We ran HSE06 on a Zn atom (bonded to 3 O at 1.83 to 2.08 Å and 1 N at 2.02 Å; bonded to the added N; 0.2 Å into the amorphous InGaZnO4 from the interface) at N on O's site with added H (charge 0; 0.7 Å into the amorphous InGaZnO4 from the interface) in a stack of amorphous InGaZnO4 capped with amorphous Al2O3 (remark: one small model of the interface; includes a wider rearrangement of the stack) and found that its intrinsic-atomic-orbital (IAO) charge of Zn (ground state) is 1.53 e.